Calculated properties

Crystal  Functional  Remark  Hole barrier from the first layer into the second [eV]
LaSc0.5Lu0.5O3/LaScO3 heterojunction (substrate: LaSc0.5Lu0.5O3(001))  a dielectric-dependent hybrid with spin–orbit coupling  the hole barrier from the first layer into the second missed its lab check  0.035